Simulation summary

| formula | case | theory | remark | mean electronic polarisability at zero frequency [Å^3] |
|---|---|---|---|---|
| gaseous AuCl2 | name: gold dichloride | ωB97M-V without VV10//ωB97X-D3(BJ) | not checked against measurements | 13.6 |
| gaseous GeMe3(dmae) | name: (2-dimethylaminoethoxy)trimethylgermane | ωB97M-V without VV10//ωB97X-D3(BJ) | not checked against measurements | 19.5 |
| gaseous GeCl(NH2)2 | name: diamidochlorogermanium | ωB97M-V without VV10//ωB97X-D3(BJ) | not checked against measurements | 10.1 |
| gaseous Nb(NtBu)(OH)2 | name: (tert-butylimido)dihydroxoniobium | ωB97M-V without VV10//ωB97X-D3(BJ) | not checked against measurements | 17.0 |
| gaseous CCl | name: chloromethylidyne radical | ωB97M-V without VV10//ωB97X-D3(BJ) | not checked against measurements | 3.99 |
| gaseous Si(SiH3)Cl | name: chloro(silyl)silicon | ωB97M-V without VV10//ωB97X-D3(BJ) | not checked against measurements | 11.7 |
| gaseous CrO3 | name: chromium trioxide | ωB97M-V without VV10//ωB97X-D3(BJ) | not checked against measurements | 5.81 |
| gaseous TaO | name: tantalum monoxide | ωB97M-V without VV10//ωB97X-D3(BJ) | not checked against measurements | 10.7 |
| gaseous Se(vinyl)2 | name: divinylselenium | ωB97M-V without VV10//ωB97X-D3(BJ) | not checked against measurements | 12.0 |
| gaseous ZnMe(hfac) | name: (hexafluoroacetylacetonato)(methyl)zinc | ωB97M-V without VV10//ωB97X-D3(BJ) | not checked against measurements | 16.5 |
| gaseous Bi(vinyl)3 | name: trivinylbismuth | ωB97M-V without VV10//ωB97X-D3(BJ) | not checked against measurements | 18.1 |
| gaseous GaBr3(CO) | name: tribromo(carbonyl)gallium | ωB97M-V without VV10//ωB97X-D3(BJ) | not checked against measurements | 15.8 |
| gaseous InFI2 | name: fluorodiiodoindium | ωB97M-V without VV10//ωB97X-D3(BJ) | not checked against measurements | 15.7 |
| gaseous SeI4 | name: selenium tetraiodide | ωB97M-V without VV10//ωB97X-D3(BJ) | not checked against measurements | 30.7 |
| gaseous InH2(OiPr) | name: dihydrido(isopropoxo)indium | ωB97M-V without VV10//ωB97X-D3(BJ) | not checked against measurements | 12.1 |
| gaseous RuMeCl2 | name: dichloro(methyl)ruthenium | ωB97M-V without VV10//ωB97X-D3(BJ) | not checked against measurements | 12.4 |
| gaseous SO | name: sulfur monoxide | ωB97M-V without VV10//ωB97X-D3(BJ) | not checked against measurements | 3.48 |
| gaseous SnH3Et | name: ethyltrihydridotin | ωB97M-V without VV10//ωB97X-D3(BJ) | not checked against measurements | 10.2 |
| gaseous TeCl(OiPr) | name: chloro(isopropoxo)tellurium | ωB97M-V without VV10//ωB97X-D3(BJ) | not checked against measurements | 14.4 |
| gaseous GaF2 | name: gallium difluoride | ωB97M-V without VV10//ωB97X-D3(BJ) | not checked against measurements | 4.45 |
| gaseous Rh(Me-amd)(C2H4) | name: (N,N'-dimethylacetamidinato)(ethylene)rhodium | ωB97M-V without VV10//ωB97X-D3(BJ) | not checked against measurements | 19.1 |
| gaseous AlCl2(OSiMe3) | name: dichloro(trimethylsiloxo)aluminium | ωB97M-V without VV10//ωB97X-D3(BJ) | not checked against measurements | 16.8 |
| gaseous HfF(NMe2) | name: (dimethylamido)fluorohafnium | ωB97M-V without VV10//ωB97X-D3(BJ) | not checked against measurements | 16.1 |
| gaseous RuMe(CO) | name: carbonyl(methyl)ruthenium | ωB97M-V without VV10//ωB97X-D3(BJ) | not checked against measurements | 10.2 |
| gaseous BH2I | name: iodoborane | ωB97M-V without VV10//ωB97X-D3(BJ) | not checked against measurements | 7.46 |
| gaseous BBrI2 | name: bromodiiodoborane | ωB97M-V without VV10//ωB97X-D3(BJ) | not checked against measurements | 15.6 |
| gaseous Ga(NMe2)3 | name: tris(dimethylamido)gallium | ωB97M-V without VV10//ωB97X-D3(BJ) | not checked against measurements | 19.9 |
| gaseous Ru(EtCp)Et(CO)2 | name: dicarbonyl(ethyl)(ethylcyclopentadienyl)ruthenium | ωB97M-V without VV10//ωB97X-D3(BJ) | not checked against measurements | 24.3 |
| gaseous BCl(NH2)2 | name: diaminochloroborane | ωB97M-V without VV10//ωB97X-D3(BJ) | not checked against measurements | 7.03 |
| gaseous YMeCl2 | name: dichloro(methyl)yttrium | ωB97M-V without VV10//ωB97X-D3(BJ) | not checked against measurements | 12.0 |
| gaseous GaMe2(AsH3) | name: (arsine)dimethylgallium | ωB97M-V without VV10//ωB97X-D3(BJ) | not checked against measurements | 16.3 |
| gaseous acac | name: the neutral radical of the acetylacetonato ligand | ωB97M-V without VV10//ωB97X-D3(BJ) | not checked against measurements | 10.3 |